Computed values

r²SCAN+SOC run on NbPdZn2 [P4/mmm] finished: formation energy per atom = -0.30 eV atom⁻¹